Simulation summary

- GaN(0001), with H on three in four of the top Ga atoms, surface Ga atom (bonded to 3 N; 0.5 Å below the surface's top heavy atom; one of 3 alike): r2SCAN ΔSCF on r2SCAN+rVV10 geometries (remark: its lab check passed, but had no case like this; the slab has an unscreened polarization field; its calibration, in a metal, may not carry over) Ga 2p3/2 ionization potential (IP, relative to vacuum, aligned to one experimental line) 1123.48 eV
- a-InGaZnO4 (6.9 OH/nm²), surface Ga atom (bonded to 5 O; 4.3 Å below the adsorbate-free surface's top heavy atom) beside intact adsorbed SiF4, adsorbed at a surface density of 0.86 × 10¹⁴ per cm²: PBEsol ΔSCF on r2SCAN+rVV10 geometries (remark: its lab check passed, but had no case like this; one small patch, and a learned potential made the glass; the surface is metastable, as it has a lower form; its calibration, in a metal, may not carry over; a bond of the surface opens) BE(Ga 2p3/2) relative to E_vac of the surface prior to adsorption (single-line experimental calibration) 1121.72 eV